tetragonal RhNi3Al4 intermetallic (space group P4/mmm) | DFT-r2SCAN | density of states N(E) averaged over approximately EF ± 0.2 eV: 0.361 states/eV per atom
tetragonal vanadium germanide V7Ge (space group I4/mmm), (1 0 0) surface plane, thickness t = 4.2 Å | vdW-DF2 | density of states N(E) averaged over approximately EF ± 0.2 eV: 1.143 states/eV per atom
orthorhombic MgScZn3 intermetallic (space group Cmcm), (0 0 1) surface plane, thickness t = 4.3 Å | DFT-r2SCAN | density of states N(E) averaged over approximately EF ± 0.2 eV: 0.783 states/eV per atom
tetragonal Pt2Ni3Al5 intermetallic (space group P4/mmm) | optPBE-vdW | density of states N(E) averaged over approximately EF ± 0.2 eV: 0.382 states/eV per atom
Sr2NiO3Cl (space group P4/nmm), (100) surface, 9.5 Å film | DFT (LDA) | density of states N(E) averaged over approximately EF ± 0.2 eV: 0.373 states/eV per atom | electron spin polarization in an energy window around EF: 2.62 % | maximum spin magnetic moment on a single atom: 0.785 Bohr magnetons
tetragonal WCr intermetallic (space group P4/nmm), (0 0 1) surface plane, thickness t = 6.0 Å | HSE12s | density of states N(E) averaged over approximately EF ± 0.2 eV: 0.829 states/eV per atom
hexagonal Co5Ni intermetallic (space group P-62m) | DFT (LDA) | density of states N(E) averaged over approximately EF ± 0.2 eV: 0.892 states/eV per atom | electron spin polarization in an energy window around EF: -59.62 % | maximum spin magnetic moment on a single atom: 1.547 Bohr magnetons
tetragonal CaMgCu intermetallic (space group P4/nmm), (1 0 0) surface plane, thickness t = 12.7 Å | SG4 | density of states N(E) averaged over approximately EF ± 0.2 eV: 0.609 states/eV per atom
cubic MgAuIn intermetallic (space group F-43m), (1 1 0) surface plane, thickness t = 11.4 Å | DFT-HSE06 (remark: doubtful) | density of states N(E) averaged over approximately EF ± 0.2 eV: 0.387 states/eV per atom
yttrium hafnium phosphide YHfP2, (11-20) slab, approximately 8 Å thick, indexed in the unit cell of the ordered structure | HSE12s | density of states N(E) averaged over approximately EF ± 0.2 eV: 0.337 states/eV per atom
tetragonal barium manganese ruthenium phosphide BaMnRuP2 (space group I-4m2), (1 0 0) surface plane, thickness t = 7.8 Å | rMS-RPBEl | density of states N(E) averaged over approximately EF ± 0.2 eV: 0.498 states/eV per atom | electron spin polarization in an energy window around EF: -15.36 % | maximum spin magnetic moment on a single atom: 3.329 Bohr magnetons
monoclinic Ti2Pt3Zn intermetallic (space group C2/m), (1 0 0) surface plane, thickness t = 4.1 Å | SOGGA | density of states N(E) averaged over approximately EF ± 0.2 eV: 0.817 states/eV per atom | electron spin polarization in an energy window around EF: 1.82 % | maximum spin magnetic moment on a single atom: 0.045 Bohr magnetons